Compound & Space group & Case & Functional & Remark & Result & lab value \\
\hline
BaSnP2O8 & C2/m & neutral O vacancy (site 2 of 3), 36-atom cell & revPBE & - & theoretical widest band gap in the vicinity of the Fermi level 3.614 eV; theoretical energy separation between the highest filled and lowest empty states 3.614 eV & undoped BaSnP2O8 (C2/m): optical gap = 3.65 eV (UV absorption edge, UV-Vis absorption) \\
Mo4S3Se4Te & Pm, monoclinic & neutral tellurium antisite on the selenium site (TeSe) (site 1 of 4), 24-atom cell, chemical potentials of the pure elements & PET-OMat-S+D3(BJ) (machine-learned potential) & - & defect formation energy 0.8 eV & - \\
RuRhAl2 & P4/mmm & (110) surface, 8.4 Å film & DFT (PBEsol) & - & specific surface energy 2.5 J m⁻² & - \\
Sb3GaSeS3Te2 & - & two-dimensional structure & DFT (PBEsol) & doubtful & ionization potential (IP) 4.9 eV & - \\
CoNiSi2 & Pmn21, orthorhombic & (010) surface plane, 5.2-Å-thick slab & RPBE & doubtful: it includes the strain energy of another functional's geometry & specific surface energy 2.4 J m⁻² & - \\
HgMg4Te5 & I-4 & (100) surface, 15.3 Å film & DFT (PBEsol) & - & theoretical direct band gap 0.753 eV & - \\
BaTeO4 & I41/a, tetragonal & - & DFT (PBEsol) & doubtful: it includes the strain energy of another functional's geometry & heat of formation -1.8 eV/atom & - \\
ε-FeSi & P213 & (001) surface, 6.7 Å film & DFT (PBEsol) & doubtful: it includes the strain energy of another functional's geometry & specific surface energy 2.7 J m⁻² & - \\
NbC & I4/mmm & neutral B interstitial, under +1.6% of biaxial strain in the (001) plane, 32-atom cell & DFT (PBEsol) & - & displacement d_max of the most displaced host atom 0.307 Å & - \\
Mg8S6SeTe & Cm, monoclinic & - & DFT (PBEsol) & - & a-axis lattice constant 27.51 Å; unit-cell parameter b 4.100 Å; cell length c 7.082 Å; lattice angle β of the conventional cell 104.9 deg & - \\
lautite (CuAsS) & Pnma & neutral Cu-on-S antisite, 24-atom cell & optB88-vdW & - & DOS near E_F (about ±0.4 eV) 0.159 states/eV per atom & - \\
MnPSe3 & C2/m & sheet, 2 layers & DFT-LDA & - & magnetic moment per atom 0.9 Bohr magnetons per atom & - \\
Hf2CN & P-3m1, trigonal & - & DFT-LDA & - & DOS near E_F (about ±0.2 eV) 0.292 states/eV per atom; mean Fermi velocity ⟨v_F⟩ 5.526 10⁵ m/s & - \\
CoCuSi4 & R-3m, rhombohedral & - & SevenNet-0 (machine-learned potential) & doubtful: it relaxed to a cell whose proportions differ from the given one's by over 8% & heat of formation -0.2 eV/atom & - \\
Ti & Fm-3m & neutral Ti vacancy, 27-atom cell & DFT (PBE) & - & DOS near E_F (about ±0.4 eV) 1.647 states/eV per atom & - \\
In2AlAsSb2 & P3m1, trigonal & (11-20) surface plane, 4.4-Å-thick slab & DFT (PBEsol) & - & nearest-neighbor distance averaged over all atoms 2.609 Å; z_max − z_min of the slab's atomic positions 3.145 Å; minimum atomic pair distance r_min 2.408 Å & - \\
ordered AlSe0.5S0.5 & P-6m2, hexagonal & neutral sulfur vacancy (VS), biaxial ε_∥ = +1.5%, (0001) plane in the ordered lattice's basis, cell size 32 atoms, μ_i at pure-element values & PET-OMat-S+D3(BJ) (machine-learned potential) & - & defect formation energy 4.1 eV & - \\
Hf2Zr3S10 & - & Cl substituting for S (site 2 of 5) in a sheet, 1 in 20 & revPBE & doubtful & total spin magnetic moment of the cell 0.324 μB; maximum site-projected spin moment 0.054 μB & - \\
NaCl-type KI & - & (001) surface plane, 10.5-Å-thick slab & HSE06@PBE & - & theoretical direct band gap 4.938 eV & bulk KI (B1 (NaCl-type), Fm-3m): band gap = 6.2 eV \\
AuCu2Bi3 & P-3m1, trigonal & - & DFT (PBEsol) & - & a-axis lattice constant 4.434 Å; cell length c 15.64 Å & - \\
Ti3SnS8 & - & Bi substituting for Ti in a sheet, 1 in 9 & r2SCAN meta-GGA & - & a-axis lattice constant 7.103 Å; out-of-plane distance between the outermost atoms 3.018 Å; mean distance between the dopant and its 6 nearest neighbours 2.726 Å; per-atom area change ΔA/A_0 2.070 % & - \\
InGaScAlO6 & Cm & - & DFT (PBE) & - & crystal density 4.777 g cm⁻³; nearest-neighbor distance averaged over all atoms 1.912 Å; a-axis lattice constant 12.89 Å; unit-cell parameter b 3.225 Å; cell length c 6.061 Å; lattice angle β of the conventional cell 103.4 deg & - \\
ZrSnSe4 & P2/m, monoclinic & - & PBE+D3(BJ) & - & mean interlayer d-spacing 5.976 Å & - \\
Co & Fm-3m & (111) surface, 12.2 Å film & DFT (PBE) & - & magnetic moment per atom 1.7 Bohr magnetons per atom & - \\